r2SCAN run on Al6NP4As (P3m1) finished: volume per atom = 19.1 Å³/atom